Computed values

| compound | symmetry | case | functional | result |
|---|---|---|---|---|
| CaRh2GaSi | I4mm | at 5 GPa | rMS-RPBEl | electronic DOS in a window of about ±0.2 eV centered on the Fermi energy 0.399 states/eV per atom |
| orthorhombic Ag1 Al2 Cu1 | Cmme | in the IrCuAl2 lattice | DFT-HSE06 | electronic DOS in a window of about ±0.2 eV centered on the Fermi energy 0.249 states/eV per atom |
| Hf4AgZnN2 | P-6m2 | - | MS-PBEl | electronic DOS in a window of about ±0.2 eV centered on the Fermi energy 0.477 states/eV per atom |
| orthorhombic N4 Nb2 Ti1 Zr1 | Pmmm | in the ZrTiV2N4 lattice | MVS | electronic DOS in a window of about ±0.2 eV centered on the Fermi energy 0.401 states/eV per atom |
| cubic Al1 Mn1 Ru1 W1 | F-43m | - | DFT-r2SCAN | electronic DOS in a window of about ±0.2 eV centered on the Fermi energy 0.190 states/eV per atom; mean magnitude of the group velocity on the Fermi surface 3.228 10⁵ m/s |
| WPtRu | P4/nmm | - | GAM | electronic DOS in a window of about ±0.2 eV centered on the Fermi energy 0.677 states/eV per atom |
| orthorhombic Ga | Cmcm | - | DFT-r2SCAN | electronic DOS in a window of about ±0.2 eV centered on the Fermi energy 0.320 states/eV per atom; mean magnitude of the group velocity on the Fermi surface 14.87 10⁵ m/s |
| hexagonal Ag1 Nb1 Ru1 | P63/mmc | in the NbCuAg lattice | rVV10 | electronic DOS in a window of about ±0.2 eV centered on the Fermi energy 1.191 states/eV per atom |